HSE06+D3(BJ) gives a Se-on-S substitution (site 4 of 4) in S8Sn3Ta (No. 164) (1 in every 24 substituted) an electronic DOS in a window of about ±0.4 eV centered on the Fermi energy of 0.133 states/eV per atom.
PBEsol+U gives a B-on-C substitution in CN2Ti2V (No. 107) (1 in every 5 substituted) an electronic DOS in a window of about ±0.4 eV centered on the Fermi energy of 0.465 states/eV per atom.
PBEsol gives AlC2Hf4Te (No. 187) an electronic DOS in a window of about ±0.4 eV centered on the Fermi energy of 0.267 states/eV per atom.
r2SCAN+SOC predicts that neutral W on the Rh site in Mg3Rh4W (No. 139) (32-atom supercell) has an electronic DOS in a window of about ±0.4 eV centered on the Fermi energy of 0.387 states/eV per atom.
HSE06 predicts that a W-on-Ti substitution in MoSi2-type PdTi2 (No. 139) (1 in every 18 substituted) has an electronic DOS in a window of about ±0.4 eV centered on the Fermi energy of 0.499 states/eV per atom.
MS-B86bl predicts that MoReS3Te (No. 31) has an electronic DOS in a window of about ±0.4 eV centered on the Fermi energy of 0.580 states/eV per atom.
BEEF-vdW gives neutral Sr on the Ba site in ordered Ba0.5Sr0.5Zn (No. 123) (32-atom supercell) an electronic DOS in a window of about ±0.4 eV centered on the Fermi energy of 0.779 states/eV per atom.
r2SCAN predicts that a neutral vacancy on the Te sublattice (next to 4 Cd and 2 Mg) in ordered Mg0.5Cd0.5Te (No. 12) (48-atom supercell) has an electronic DOS in a window of about ±0.4 eV centered on the Fermi energy of 0.097 states/eV per atom.
r2SCAN gives a Cr-on-Au substitution in L12 AuCu3 (No. 221) (1 in every 8 substituted) an electronic DOS in a window of about ±0.4 eV centered on the Fermi energy of 0.284 states/eV per atom, a spin polarization around the Fermi energy of -1.26 % and a maximum local spin moment of 3.544 Bohr magnetons.
r2SCAN predicts that a substitutional Ge impurity in bismuth-I (1 in every 32 substituted) (remark: doubtful) has an electronic DOS in a window of about ±0.4 eV centered on the Fermi energy of 0.213 states/eV per atom.
AM05 gives Ag2BaS2Se2V (No. 5) an electronic DOS in a window of about ±0.4 eV centered on the Fermi energy of 0.338 states/eV per atom, a spin polarization around the Fermi energy of 90.28 % and a maximum local spin moment of 1.040 Bohr magnetons.
HSE06 predicts that Nb substituting for Ti in TiCoAl (I4mm) (1 in 9) has an electronic DOS in a window of about ±0.4 eV centered on the Fermi energy of 0.603 states/eV per atom.
LDA predicts that TaTe6Zr2 (No. 12) has an electronic DOS in a window of about ±0.4 eV centered on the Fermi energy of 0.493 states/eV per atom.
HISS gives CsCl-type RuTi an electronic DOS in a window of about ±0.4 eV centered on the Fermi energy of 0.133 states/eV per atom.
HSE06 gives Pt substituting for As in Cu3AsS4 (Pmn21) (1 in 4) an electronic DOS in a window of about ±0.4 eV centered on the Fermi energy of 0.108 states/eV per atom.
rVV10 predicts that MoS2Se2Sn (No. 1) has an electronic DOS in a window of about ±0.4 eV centered on the Fermi energy of 0.467 states/eV per atom.
r2SCAN-L gives a Se-on-B substitution in niobium diboride (NbB2) (No. 164) (1 in every 36 substituted) an electronic DOS in a window of about ±0.4 eV centered on the Fermi energy of 0.400 states/eV per atom.
HSE06 gives a Hg-on-Al substitution (4-fold site) in Al4PtRu (No. 166) (1 in every 16 substituted) an electronic DOS in a window of about ±0.4 eV centered on the Fermi energy of 0.365 states/eV per atom.
r2SCAN+SOC predicts that an As-on-P substitution (next to 2 Sc and 4 Zr) in P2ScZr (No. 123) (1 in every 16 substituted) has an electronic DOS in a window of about ±0.4 eV centered on the Fermi energy of 0.316 states/eV per atom.
HSE06 predicts that a neutral vacancy on the Sr sublattice (16-fold site) in Pt3Sr (No. 166) (36-atom supercell) has an electronic DOS in a window of about ±0.4 eV centered on the Fermi energy of 0.426 states/eV per atom.
r2SCAN predicts that NiCuSn2 (Pmma) has an electronic DOS in a window of about ±0.4 eV centered on the Fermi energy of 0.462 states/eV per atom.
HSE06 gives a substitutional Sb impurity in hcp silver (No. 194) (Sb doping level: 2.08%) an electronic DOS in a window of about ±0.4 eV centered on the Fermi energy of 0.234 states/eV per atom.
r2SCAN gives Au4Ca3Sc (No. 123) an electronic DOS in a window of about ±0.4 eV centered on the Fermi energy of 0.610 states/eV per atom.
optB86b-vdW gives a Fe-on-Ru substitution in La3Ru (No. 62) (1 in every 8 substituted) an electronic DOS in a window of about ±0.4 eV centered on the Fermi energy of 1.169 states/eV per atom.
HSE06 predicts that Ta6SnAu (Pm-3) has an electronic DOS in a window of about ±0.4 eV centered on the Fermi energy of 1.010 states/eV per atom and a mixing energy relative to Ta3Sn and Ta3Au in the Pm-3n structure of 43.91 meV atom⁻¹.
LAK gives C4Ta3Ti (No. 139) an electronic DOS in a window of about ±0.4 eV centered on the Fermi energy of 0.293 states/eV per atom.
optB88-vdW gives a Ru-on-Ta substitution in β-ditantalum nitride (1 in every 18 substituted) an electronic DOS in a window of about ±0.4 eV centered on the Fermi energy of 0.433 states/eV per atom.
optPBE-vdW predicts that CuMoPt2 (No. 65) has an electronic DOS in a window of about ±0.4 eV centered on the Fermi energy of 0.629 states/eV per atom.
r2SCAN gives Y10Ga3As3 (P-62m) an electronic DOS in a window of about ±0.4 eV centered on the Fermi energy of 0.604 states/eV per atom.
r2SCAN+SOC gives a Ta-on-Sc substitution in NiScTi (No. 62) (1 in every 8 substituted) an electronic DOS in a window of about ±0.4 eV centered on the Fermi energy of 0.725 states/eV per atom.
WC gives RhSi2Y2 (No. 12) an electronic DOS in a window of about ±0.4 eV centered on the Fermi energy of 0.641 states/eV per atom.
WC gives Hg substituting for Al in fluorite-type PtAl2 (Fm-3m) (1 in 16) an electronic DOS in a window of about ±0.4 eV centered on the Fermi energy of 0.384 states/eV per atom.